Calculations on C18H12F4 in P-1, No. 2 (+2% axial strain in the [010] direction) with rVV10 (remark: doubtful) yield a conduction-band effective mass of 1.44 m_0. With HSE06+D3, we obtain for C7H4BrNO in P2_1, No. 4 (remark: doubtful) a conduction-band effective mass of 5.21 m_0. Calculations on Cs3TeO3F3 in R3, No. 146 with r2SCAN yield a conduction-band effective mass of 0.66 m_0. Calculations on ScGaBr6 in Fm-3m (on the lattice of YGaBr6) with mTASK yield a conduction-band effective mass of 0.44 m_0. Calculations on SnSb2O6 in P-31m, No. 162 with PBEsol yield a conduction-band effective mass of 0.35 m_0. Calculations on C2I4O2Pt2 in C2/c (-2.25% biaxial strain in the (001) plane, other dimensions held) with r2SCAN+D3(BJ) (remark: doubtful) yield a conduction-band effective mass of 1.63 m_0. Calculations on C3H6N6O5 in P2_1/c, No. 14 (at a pressure of 3 GPa) with HSE06+D3(BJ) (remark: doubtful) yield a conduction-band effective mass of 6.88 m_0. Calculations on C2N4O4Se3 in C2/c, No. 15 (constrained to the C2N4O4S3 lattice) with HSE06+D3(BJ) yield a conduction-band effective mass of 1.82 m_0. With mTASK, we obtain for InGeO3 in P-31m, No. 162 a conduction-band effective mass of 0.26 m_0. With PBEsol, we obtain for orthorhombic YCrO3 (remark: not the ground state; doubtful: the result may have an error that comes from the set-up or the analysis) a conduction-band effective mass of 1.29 m_0. With r2SCAN, we obtain for KBa2BiO5 in Immm, No. 71 a conduction-band effective mass of 0.76 m_0. Calculations on CaBPO5 in P3221 with r2SCAN yield a conduction-band effective mass of 0.52 m_0. Calculations on Ga4Se3S in P6_3mc, No. 186 (at a pressure of 1.5 GPa) with rev-vdW-DF2 yield a conduction-band effective mass of 0.12 m_0. Calculations on InP (+6.75% [001]/[110] shear strain) with PBEsol yield a conduction-band effective mass of 0.04 m_0. When unstrained InP (zincblende, F-43m) is measured, the electron mass is 0.08 m_e (298 K). Calculations on LiLuNiPb in F-43m (+0.5% biaxial strain in the (001) plane) with HSE06 (remark: doubtful) yield a conduction-band effective mass of 0.48 m_0. With HSE06+D3(BJ), we obtain for C18H18Br2N2O2 in P-1 (at 2 GPa) (remark: doubtful) a conduction-band effective mass of 3.02 m_0.